First-principles data

[HSE06] MgAu2SnS4 [I-42m]: calculated E_g = 0.57 eV
[DD-r2SCANH with spin-orbit coupling] Cs2SnF4 (cesium tin fluoride) [Fmm2, no. 42]: calculated E_g = 6.38 eV
[HSE06] Cu2CdGeS4 [Pc]: calculated E_g = 1.70 eV [lab value: Cu2CdGeS4 (orthorhombic, Pmn21): band gap = 2.05 eV]
[r²SCAN] Ta2WH3 (tantalum tungsten hydride) [Cccm, no. 66]: calculated E_g = 0.00 eV
[r2SCAN+rVV10] calcium tantalum oxynitride [P212121, no. 19]: calculated E_g = 2.01 eV [lab value: CaTaO2N (perovskite, Pnma): optical gap = 2.4 eV (powder, from absorption onset wavelength, diffuse reflectance)]
[HSE06] Nb3K3RbSbO12 [Cm, no. 8]: calculated E_g = 3.57 eV
[HSE06] Cs2GeBr6 [Fm-3m, no. 225]: calculated E_g = 1.80 eV
[HSE06] fluorite-type barium chloride: calculated E_g = 6.83 eV
[an optimally tuned hybrid] Li6TiSi2O9 [Cmc21]: calculated E_g = 6.96 eV
[HSE06+D3] NaTlSe (sodium thallium selenide) [Pnma, no. 62]: calculated E_g = 1.56 eV
[G0W0 with spin-orbit coupling] zinc hydroxyfluoride [Pnma, no. 62]: calculated E_g = 6.22 eV [lab value: Zn(OH)F (Pna21): optical gap = 3.6 eV (298 K, direct transition assumed, UV-Vis Tauc plot)]
[HSE06] K3TaO4 (potassium tantalum oxide) [P-62m, no. 189]: calculated E_g = 4.52 eV
[r2SCANh] Ir2Pt7B (iridium platinum boride) [R3m, no. 160]: calculated E_g = 0.00 eV
[HSE06] lead tetraiodide [I-42m, no. 121]: calculated E_g = 0.76 eV
[PBE] TiVNiBe3 [R3m]: calculated E_g = 0.00 eV
[HSE06] Sb2O2(CO3) [C2221]: calculated E_g = 3.44 eV
[HSE06] KGe3TaO9 [P-6c2, no. 188]: calculated E_g = 5.56 eV
[HSE06] tellurium dioxide [P-421m, no. 113]: calculated E_g = 3.87 eV [lab value: TeO2 (amorphous): optical gap = 3.79 eV (bulk glass)]
[r2SCAN+rVV10] Sb2SiS3F4 [C2]: calculated E_g = 2.29 eV
[DD-r2SCANH with spin-orbit coupling] BeCs2SiS4 [C2, no. 5]: calculated E_g = 5.77 eV
[r2SCAN+rVV10] NiPd2Te6 (nickel palladium telluride) [P-3m1, no. 164]: calculated E_g = 0.00 eV
[HSE06] Mg2CdSb2 [P3m1]: calculated E_g = 0.16 eV
[PBEsol] Sc3ZrMo4C8 [P-3m1]: calculated E_g = 0.00 eV
[r²SCAN] Pb2SbTe [P4/nmm]: calculated E_g = 0.00 eV